[r²SCAN+rVV10] K2SmYS4 (space group P2/m, #10): conduction-band effective mass = 0.59 m_e
[r²SCAN+rVV10] C16H13N3O5 (space group P21): conduction-band effective mass = 13.00 m_e
[r²SCAN] Sr2CdO2Br2 (space group C2/m, #12): conduction-band effective mass = 0.40 m_e
[r²SCAN+rVV10] Rb2KYCl6 (space group P21/c): conduction-band effective mass = 7.60 m_e
[r²SCAN+rVV10] In2Se3 (space group C2/m): conduction-band effective mass = 0.14 m_e [experimental value: In2Se3 (phase not stated): electron mass = 0.24 m_e]
[r²SCAN+U] RbFe(HPO3)2 (space group P63mc, #186): conduction-band effective mass = 6.90 m_e
[r²SCAN+rVV10] KPuTe4 (space group P4/nbm): conduction-band effective mass = 5.60 m_e
[r²SCAN+rVV10] Pr3CCl5 (space group C2/c, #15): conduction-band effective mass = 3.90 m_e
[r²SCAN] SrY2Si2S8 (space group Cc): conduction-band effective mass = 4.40 m_e
[r²SCAN+U+rVV10] CsUVBr6 (space group P312, #149): conduction-band effective mass = 12.00 m_e
[r²SCAN+U] FeOF (space group P42/m, #84): conduction-band effective mass = 21.00 m_e
[r²SCAN+rVV10] Tl4TmBi3S8 (space group R-3m, #166): conduction-band effective mass = 0.21 m_e